CsScS2O8 (P-3, trigonal) by DFT-HSE06 → theoretical Eg (direct) 6.88 eV
Zn2Pt4Si (P4/mmm, tetragonal) by phonons alone in r2SCAN, at 300 K → r2SCAN electron mean free path at room temperature 25.2 nm
InHgNb6 (Pm-3, cubic) by DFT-PBEsol → density ρ 10.04 g/cm^3, DOS(EF) 1.48 per eV per atom
HfCu4Te4 (P-43m, cubic) by r2SCAN+rVV10 → formation energy from the elements -0.31 eV per atom